Calculated properties

Task: estimate the r2SCAN meta-GGA result for the NdMnB₄(110) surface (No. 55) (top layer NdB, then B).
Answer: work function 3.16 eV